{"compound": "MoMnSi", "space_group": "Pnma", "method": "r2SCAN meta-GGA", "K0 [GPa]": 178}